DFT results

crystal  system  theory  remark  result
surface reaction Al(C2H5)3I* → Al(C2H5)2I* + C2H5* on η2 CuAl(001) (Al/Cu termination, b < c < a setting)  -  harmonic transition-state theory on RPBE//rev-vdW-DF2  -  log10 of the forward rate coefficient in s⁻¹ at 200 °C 10.3; log10 of the forward rate coefficient in s⁻¹ at 300 °C 10.9; log10 of the forward rate coefficient in s⁻¹ at 400 °C 11.3; log10 kb (s⁻¹ per site, unit coverages) at 300 °C 5.2
decomposition of surface-bound CH3CH2I to surface-bound C2H5 and I on Mo(110) with 8.9 coadsorbed Cl atoms per nm²  supercell area of 1.12 nm²  harmonic transition-state theory on RPBE//rev-vdW-DF2  the barrier may be too high, as the path starts above the reactants' lowest state; the saddle is mainly another motion than the bond's breaking; the reactant is unbound in this method, so this means little  log10 of the forward rate coefficient in s⁻¹ at 200 °C -15.8; log10 of the forward rate coefficient in s⁻¹ at 300 °C -10.9; log10 of the forward rate coefficient in s⁻¹ at 400 °C -7.5
reaction Rh(CH2CHCHCH2)(Cp)* → Rh(CH2CHCCH2)(Cp)* + H* on Rh(111) precovered with 5.7 NH per nm²  supercell area of 1.57 nm²  harmonic transition-state theory on optB88-vdW//rev-vdW-DF2  the same calculation in rev-vdW-DF2 missed its lab check on clean surfaces' barriers; an adsorbate's ring lies on the surface, and has nearly left its metal; an adsorbed state may be short-lived; may be too fast, as any rise to the separated fragments isn't counted  log10 of the forward rate coefficient in s⁻¹ at 200 °C -0.5; log10 of the forward rate coefficient in s⁻¹ at 300 °C 1.9; log10 of the forward rate coefficient in s⁻¹ at 400 °C 3.5
elementary step HCOOH(ad) → COOH(ad) + H(ad) on acac-modified Ir(111) (ligand density 1.9 nm⁻²)  1.61 nm² cell, acac: acetylacetonate  harmonic transition-state theory on RPBE//rev-vdW-DF2  -  log10 of the forward rate coefficient in s⁻¹ at 200 °C 2.9; log10 of the forward rate coefficient in s⁻¹ at 300 °C 4.4; log10 of the forward rate coefficient in s⁻¹ at 400 °C 5.4; log10 kb (s⁻¹ per site, unit coverages) at 300 °C -2.0